First-principles data

Ir/Si(110); r²SCAN with HSE06 band edges; barrier height Φ_Bn 0.62 eV; barrier height Φ_Bp 0.50 eV [lab value: Ir on Si: Schottky barrier for electrons 0.77 eV (300 K, n-type), Schottky barrier for holes 0.25 eV ((001) face, laterally homogeneous, image-force corrected, I/V)]
N_Si at the NiSi(101)/Si(111) interface, 1.95×10¹⁴ cm⁻²; r2SCAN (remark: another sort of site lies lower; an idealized interface; this method failed its lab check); energy difference ΔE for Si-site substitution in bulk-like Si, measured from the main interface site 2.33 eV; energy of an interstitial in bulk Si relative to the main interface site 2.29 eV; energy at the substitutional site in the sixth Si atomic layer relative to the main interface site 2.30 eV; energy at the substitutional site in the third Si atomic layer relative to the main interface site 2.03 eV; total energy with the impurity replacing Si in the first atomic layer of Si minus that with it at the main interface site 1.03 eV; total energy with the impurity replacing Si in the first atomic layer of NiSi minus that with it at the main interface site 0.00 eV